| formula | space group | theory | result |
|---|---|---|---|
| Rb2Pb3I8 | C2/m | r²SCAN+rVV10 | ΔHf -1.01 eV/atom |
| CaGe2P2 | P42mc | DFT (r2SCAN) | crystal density 3.67 g/cc |